DFT results

| crystal | symmetry | case | theory | ionization potential (IP) [eV] |
|---|---|---|---|---|
| Cd2Hg2SSe3 | P3m1 | (11-20) facet, slab thickness = 10.7 Å | DFT-PBEsol | 5.57 |
| RbNaMgO2 | - | (001) film, about 9 Å thick (on the ordered crystal's own axes), with Tl for the outermost Rb | hybrid DFT (HSE06) | 4.76 |